Calculations on BiSbSSe2 (P2/m) with r²SCAN+D3(BJ)-ATM+SOC yield a mixing energy relative to Bi2SSe2 and Sb2SSe2 in the R-3m structure of 0.992 meV atom⁻¹.
Calculations on the (110) face of Al3Ru2 (I4/mmm) (film thickness 4.3 Å) with PBEsol+DMFT yield a largest screened d-shell local moment in the paramagnetic phase of 0.226 μB, a largest instantaneous d-electron local moment of 1.441 μB and a quasiparticle mass enhancement of 1.278.
Calculations on Au replacing Ag (Au(Ag)) (site 1 of 2) in Ag4Pt3 (R3) (substitution level 1/16) with DFT-HSE06 yield a DOS near E_F (about ±0.4 eV) of 0.414 states/eV per atom.
Calculations on a neutral Sc-on-Hf antisite defect (Sc(Hf)) in Co4Hf2ScSi4 (C2/m) (33-atom supercell) with DFT-r2SCAN yield a DOS near E_F (about ±0.4 eV) of 0.605 states/eV per atom.
Calculations on the (110) surface of CsAuC2 (P4/mmm) (16.7 Å film) with HSEsol yield a valence band maximum below the vacuum level of 5.19 eV.
With DFT-r2SCAN, we obtain for a neutral vacant In site (Vac(In)) (site 3 of 3) in Al4In3P6As (Cm) (42-atom cell, chemical potentials of the pure elements) (remark: doubtful) a formation enthalpy of 4.49 eV.
With DFT-r2SCAN, we obtain for a neutral vacant Ta site (Vac(Ta)) (site 4 of 5) in MoTa5Hf2C6 (P1) (28-atom supercell) a DOS near E_F (about ±0.4 eV) of 0.308 states/eV per atom.
Calculations on the neutral vanadium self-interstitial in VMnMgP2O8F2 (P-1) (30-atom cell, chemical potentials of the pure elements) with DFT-r2SCAN yield a formation enthalpy of -2.84 eV.
Calculations on Al4Ni2RhIr (R-3m) with r²SCAN+rVV10 yield a DOS near E_F (about ±0.2 eV) of 0.546 states/eV per atom.
Calculations on the (100) face of GaInNSb (Pmn21) (film thickness 9.6 Å) with DFT-PBEsol yield an E_vac − E_CBM of 4.36 eV.
Calculations on PdTi6Sb (Pm-3) with PET-OMat-S (machine-learned potential) yield a VRH shear modulus G of 54.79 GPa, a Young's modulus E in the Hill approximation of 143.2 GPa, an elastic constant C11 of 214.2 GPa, an elastic constant C12 of 78.42 GPa, an elastic constant C44 of 47.44 GPa and a VRH Poisson's ratio of 0.307.
Calculations on CoRu5Nb3Ta (Cm) with DFT-r2SCAN yield a DOS near E_F (about ±0.4 eV) of 0.590 states/eV per atom and a mixing energy relative to Nb4Ru5Co and Ta4Ru5Co in the C2/m structure of -2.683 meV atom⁻¹.
Calculations on Sc5Ge3 (P63/mcm) with HISS yield a DOS near E_F (about ±0.4 eV) of 0.402 states/eV per atom.
Calculations on the (101) face of Sn4AuPt (P4/mmm) (film thickness 15.2 Å) with DFT-PBEsol yield an electron work function of 4.19 eV.
Calculations on the (0001) surface of MnPt3Sb8 (R-3) (3.7 Å film) with DFT-HSE06 (remark: not the ground state) yield a calculated E_gap of 0.00 eV.
With DFT-HSE06, we obtain for the (101) surface of CsHS (I4/m) (6.0 Å film) a γ_surf of 0.15 J/m2.
Calculations on Pt3Co2 (Fmmm) with DFT-PBEsol (remark: doubtful: it relaxed to a cell whose proportions differ from the given one's by over 8%) yield a magnetic moment of 0.97 μB per atom.
With DFT-r2SCAN, we obtain for a neutral As vacancy (next to 3 Rh and 6 Zr) in ZrRhAs (P31m) (27-atom cell) (remark: doubtful: the average over energy may be far from the value at the Fermi level itself, and can even change the other way) a DOS near E_F (about ±0.4 eV) of 0.606 states/eV per atom.
Calculations on Ca replacing Cu (Ca(Cu)) in β-CuCNS (P63mc) (substitution level 1/8) with DD-RSH-CAM yield a calculated gap between the highest occupied and lowest unoccupied levels of 0.000 eV.
Calculations on NiFeSe4 (C2/m) with DFT (LDA) (remark: doubtful: it includes the strain energy of another functional's geometry) yield a ΔE_f of -0.31 eV per atom.
Calculations on a neutral In-on-Au antisite defect (In(Au)) in SnIn3Au2 (P-4m2) (24-atom supercell) with DFT-PBEsol yield a DOS near E_F (about ±0.4 eV) of 0.350 states/eV per atom.
Calculations on a neutral Te-on-Cd antisite defect (Te(Cd)) (site 5 of 7) in Cd7STe6 (R3m) (42-atom cell, chemical potentials of the pure elements) with mBEEF (remark: doubtful: it includes the strain energy of another functional's geometry) yield a formation enthalpy of 2.39 eV.
Calculations on a neutral vacant Nb site (Vac(Nb)) (next to 5 Cu and 4 Nb) in CuNb3 (P4/nmm) (32-atom supercell, Cu-rich conditions) with DFT-HSE06 (remark: doubtful: it includes the strain energy of another functional's geometry) yield a formation enthalpy of 2.82 eV.
Calculations on PdRu4Si5 (P4/mmm) with rMS-RPBEl (remark: doubtful: it includes the strain energy of another functional's geometry) yield a ΔE_f of -0.59 eV per atom.
With DFT-HSE06, we obtain for the (100) face of PdKCsH4 (I-4m2) (film thickness 6.1 Å) a calculated E_g^dir of 4.128 eV.
With r²SCAN0, we obtain for Pt replacing Fe (Pt(Fe)) in FeLa2LiO6 (R-3) (substitution level 1/4) (remark: not the ground state) a calculated gap between the highest occupied and lowest unoccupied levels of 2.111 eV, a total spin magnetic moment of the cell of 10 μB and a largest atomic spin magnetic moment of 2.854 μB.
Calculations on the (11-20) face of NiPt2Co (R-3m) (film thickness 5.3 Å) with PBEsol+DMFT yield a largest screened d-shell local moment in the paramagnetic phase of 1.836 μB and a largest instantaneous d-electron local moment of 2.003 μB.
With DFT-r2SCAN, we obtain for the (11-20) face of HfLa2MgO6 (R-3) (film thickness 8.6 Å) (remark: doubtful: the reference from which the result counts may be unsound) a γ_surf of 1.22 J/m2.
Calculations on Sn replacing Al (Sn(Al)) (site 1 of 3) in Al3Ga5As7Sb (Pm) (substitution level 1/6) with DFT-HSE06 yield a calculated gap between the highest occupied and lowest unoccupied levels of 0.000 eV.
Calculations on KHTe (P1) with DFT-PBEsol yield a calculated gap between the highest occupied and lowest unoccupied levels of 0.115 eV.
With DFT-r2SCAN, we obtain for the (11-20) face of PdBaGe2 (R-3m) (film thickness 8.6 Å) an electron work function of 3.21 eV.
With HSEsol, we obtain for F replacing O (F(O)) (site 1 of 3) in Fe4Sr4O11 (Cmmm) (substitution level 1/22) (remark: not the ground state) a DOS near E_F (about ±0.4 eV) of 0.003 states/eV per atom, a total spin magnetic moment of the cell of 35 μB and a largest atomic spin magnetic moment of 4.059 μB.